Q: What does r²SCAN+rVV10 give for monoclinic Hg2CdS3 (Cc)?
A: The G-modulus is 14 GPa and the Young's modulus is 39 GPa.

Task: estimate the HSE06 with spin-orbit coupling result for CuCd2GaSe4 (I-42m).
Answer: HSE06 direct–fundamental gap difference including SOC 0.00 eV and HSE06 band gap reduction due to spin-orbit coupling 0.10 eV

Q: What does RPBE give for the (100) face of antiperovskite Nd3SnN?
A: The adsorption energy of atomic nitrogen at the GGA-RPBE level is -1.50 eV.

Q: What does a hydrogen-like model (on r²SCAN's band mass) give for Zn incorporated on the B sublattice in AgBS2 (I-42d) (remark: a hydrogen-like estimate)?
A: The defect acceptor level above the valence band edge is 0.13 eV and the energy separation between the deepest defect level and the nearest band edge is 0.13 eV.